DFT results

At the B2GP-PLYP-D3(BJ)//ωB97X-D3(BJ) level, the gas-phase ion-pair formation e⁻ + ScCl2(SMe) → ScCl2⁺ + SMe⁻ + e⁻ (remark: not checked against measurements) shows a thermodynamic energy threshold E$_{thr}$ at 0 K of 9.17 eV. According to r2SCAN, an interstitial O2 molecule in amorphous In-Ga oxide (In:Ga = 1:1) (charge 0, as a triplet O2 molecule, with O bonded to no metal, and O bonded to no metal) (remark: a learned potential made the glass) has an O–O bond distance of 1.208 angstrom, a highest harmonic vibrational frequency of the defect atoms (host fixed) of 1539 cm^-1 and an average Bader effective charge of the O in question of -0.08 e.